Task: estimate the r2SCAN+rVV10 result for CdBa<sub>2</sub>B<sub>2</sub>O<sub>6</sub> (#12) ([010] axis strained uniaxially by +3%).
Answer: V/N 13.5 Å³ per atom

Task: estimate the r2SCAN meta-GGA result for Ga<sub>2</sub>Te<sub>5</sub> (#87).
Answer: V/N 32.8 Å³ per atom

Q: What does r2SCAN meta-GGA give for SnHg<sub>2</sub>GeAsP<sub>3</sub> (#1)?
A: The V/N is 24.6 Å³ per atom.

Q: What does HSE06 hybrid DFT give for Ru<sub>3</sub>IrSr<sub>8</sub> (#221)?
A: The V/N is 31.4 Å³ per atom.

Task: estimate the DFT-LDA result for IrSnTe4 (C2/m) (+4.5% uniaxial strain along [001]).
Answer: V/N 27.2 Å³ per atom

Q: What does HSE06+D3(BJ) give for TiNbS<sub>3</sub>Te (#156)?
A: The V/N is 19.6 Å³ per atom.

Q: What does GGA-PBEsol give for PbSn<sub>2</sub>Ca<sub>3</sub>Te<sub>6</sub> (#12) (biaxially strained by +1% in the (001) plane)?
A: The V/N is 32.1 Å³ per atom.

Q: What does optPBE-vdW give for ZnTi<sub>4</sub> (#139)?
A: The V/N is 16.7 Å³ per atom.